formula  system  functional  lowest Wiberg bond order from Sn to the ligand's phosphoryl O  highest Wiberg bond order from Sn to the ligand's phosphoryl O  lowest Wiberg index between tin and an aqua ligand  WBI_max(Sn–OH₂)
uncharged aqueous species [Sn(C2H6O7P2)(H2O)3]  roughly square pyramidal, singlet, ligand bound by 2 phosphoryl O, protonated at alcohol O and phosphoryl O ×2; ligand, in any protonation state: 1-hydroxyethane-1,1-diphosphonate  ωB97M-V/SMD//B3LYP-D4 with no outer waters  0.41  0.44  0.14  0.27